Simulation summary

PBEsol predicts that Ti6GaPb (P-6m2, no. 187) (remark: doubtful) has an electronic density of states near the Fermi level (within about 0.2 eV) of 0.881 states/eV per atom.
PBEsol predicts that half-Heusler TiNiSi has a directionally averaged hole effective mass (harmonic mean) of 1.117 m_0.
Stillinger-Weber (force field) gives CdZnSSe (P3m1) (at 4 GPa) a volume per atom of 22 Å^3/atom.
rigid-ion Morse (force field) gives Ba3ZrTi2O9 (P4/mmm, no. 123) (+1% biaxial strain in the (001) plane, other dimensions held) an E_strained − E_unstrained of 3.149 meV/atom and an average in-plane stress (tensile positive) of 3.628 GPa.
HSE06 gives NaTaSe3 (R3c, no. 161) a theoretical Eg (direct) of 1.094 eV.
PBE gives Zr3TiSnAl3 (Pm, no. 6) (on the lattice of Zr3TiGaAl3) (remark: doubtful) a total DOS at the Fermi energy of 0.590 states/eV per atom.
revTPSS gives CdZnO2 (P4/mmm, no. 123) (at 6 GPa) an electronic density of states near the Fermi level (within about 0.2 eV) of 0.075 states/eV per atom.
PBEsol gives SrHfBi2Sb2 (Aem2, no. 39) (-1.5% biaxial strain in the (100) plane) (remark: doubtful) an E_strained − E_unstrained of 4.835 meV/atom.